Calculated properties

According to a mean-field microkinetic model on RPBE//rev-vdW-DF2 (worse than guessing on published processes), thermal ALD of NiSi on Ni/Si-terminated NiSi(111) from Ni(Me-amd)2, then Si2H6 (doses: 10 Pa for 2 s then 100 Pa for 10 s, with 5 s purges, Me-amd: N,N'-dimethylacetamidinate) (remark: this model missed its lab check; growth from the precursor alone may be false; the precursor already loosens a ligand as it lands; the model has no sink for the precursor's carbon, so any that stays limits growth; saturation is unsure, as dense layers rebuild the surface; no growth of NiSi, with solid Si3N4 favoured; that may be false, as this functional puts deposition too far uphill; not yet steady) has a net Ni deposition per ALD cycle at 100 °C of 0.00 atoms/nm² and a net Si deposition per ALD cycle at 100 °C of 0.00 atoms/nm².
According to a mean-field microkinetic model on r2SCAN+rVV10//rev-vdW-DF2 (worse than guessing on published processes), thermal ALD of Ni2Si on Ni-terminated δ-Ni2Si(100) (axes b < a < c) from NiCp2, then Si2Cl6, then H2 (doses: 10 Pa for 2 s then 100 Pa for 10 s then 100 Pa for 10 s, with 5 s purges) (remark: this model missed its lab check; the model has no sink for the precursor's carbon, so any that stays limits growth; no growth of Ni2Si; that may be false, as this functional puts deposition too far uphill) has a net Ni deposition per ALD cycle at 100 °C of 0.00 atoms/nm² and a net Si deposition per ALD cycle at 100 °C of 0.00 atoms/nm².
At the a mean-field microkinetic model on rev-vdW-DF2 (worse than guessing on published processes) level, thermal ALD of NiSi2 on Si-terminated NiSi2(111) from NiCp(NO), then SiH2Cl2 (doses: 10 Pa for 2 s then 100 Pa for 10 s, with 5 s purges) (remark: this model missed its lab check; growth from the precursor alone may be false; the model has no sink for the precursor's carbon, so any that stays limits growth; some by-products' volatility is assumed; saturation is unsure, as dense layers rebuild the surface; no growth of NiSi2, with solid SiO2 favoured; that may be false, as this functional puts deposition too far uphill) shows a net Ni deposition per ALD cycle at 400 °C of 0.0057 atoms/nm² and a net Si deposition per ALD cycle at 400 °C of 0.012 atoms/nm².